Compound  Space group  System  Method  Result  experiment
ordered Cd0.75Zn0.25Se  P-43m  -  r²SCAN+rVV10  rigidity modulus 17 GPa; Young's modulus 47 GPa  -
BaTiHO2  P4/mbm  -  r2SCAN meta-GGA  formation energy -2.46 eV per atom  -
Ag6Nb7S13F  P63  -  r²SCAN+rVV10  formation energy -1.06 eV per atom  -
cobalt gold oxide CoAuO2  R-3m  temperature: 300  HSE06 hybrid DFT  HSE06 κph(300 K) along the crystallographic c axis from the Peierls–Boltzmann equation 48.21 W m⁻¹ K⁻¹  -
zinc-blende ZnO  -  temperature: 300, grain: 1000  HSE06 hybrid DFT  HSE06 κph(300 K) along the crystallographic c axis from the Peierls–Boltzmann equation 59.81 W m⁻¹ K⁻¹  ZnO (P63mc): thermal conductivity = 54 W/(m K) (single crystal, along c, 300 K)
Sc3AsSe3  Pm-3m  -  r2SCAN meta-GGA  bulk modulus K 81 GPa  -
copper molybdenum oxide Cu2MoO4  P-1  -  r²SCAN+U  cell volume per atom 12.4 Å³ per atom  -
BSBr(103) slab  P212121  -  r²SCAN+rVV10  surface energy per unit area 0.14 J/m²  -